{"formula": "V_O–N complex near the a-HfO2/a-In2O3 interface", "case": "1.0 Å into the amorphous HfO2 from interface 1", "xc": "HISS", "remark": "one site in one model; includes a wider rearrangement of the stack; the same calculation in HSE06 missed its lab check", "+4/+2 trap level above the valence band edge of amorphous In2O3 [eV]": 1.96, "+2/-1 trap level above the valence band edge of amorphous In2O3 [eV]": 2.47}